We ran r2SCAN on HfTa3Si2C6 (space group P3m1) and found that its atomic volume is 13.2 Å³/atom. When GeO4Si (space group I41md) ((001) in-plane biaxial strain of +3%, no out-of-plane cell relaxation) is calculated with PBEsol, the low-frequency dielectric constant is 21.7. We ran rev-vdW-DF2 on Hf2NbSe3Te3 (space group P3m1) and found that its electronic density of states near the Fermi level (within about 0.2 eV) is 0.453 states/eV per atom. We ran PBEsol on FeNi4Pt (space group Cmmm) and found that its calculated VBM–CBM gap is 0.00 eV. When Ag5AuCu2 (space group Pmm2) is calculated with r2SCAN, the atomic volume is 15.9 Å³/atom. We ran r2SCAN+rVV10 on MoNi2Ru3 (space group Amm2) (uniaxial strain ε = +1% along [100]) and found that its atomic volume is 12.9 Å³/atom. When HfS8Ti3 (space group C2/m) is calculated with GFN1-xTB (tight binding), the atomic volume is 18.5 Å³/atom. We ran vdW-DF-cx on Cu3IrSc4 (space group P4/mmm) and found that its enthalpy of formation is -0.48 eV atom⁻¹. We ran r2SCAN on Na2O4RbV (space group I-42m) (in the KNa2VO4 lattice) and found that its CBM effective mass is 2.31 m_0. When Cd3Cu3S3Se2Te (space group Cm) is calculated with PBEsol, the electronic density of states near the Fermi level (within about 0.4 eV) is 0.504 states/eV per atom. When CaF6Ni (space group R-3) ((11-20) in-plane biaxial strain of +3.6%, no out-of-plane cell relaxation) is calculated with r2SCAN, the median ħω of optical transitions is 5.185 eV, the E_strain is 5.372 meV/atom and the average of the two in-plane principal stresses (tension taken as positive) is 2.474 GPa. We ran r2SCAN on B2FeTi (space group P21/c) and found that its volumetric mass density is 5.523 g/cm³, its mean nearest-neighbour distance is 1.985 angstrom, its cell length a is 5.942 angstrom, its length of lattice vector b is 4.355 angstrom, its unit-cell edge length c is 5.824 angstrom and its interaxial angle β in the conventional cell is 90.30 °.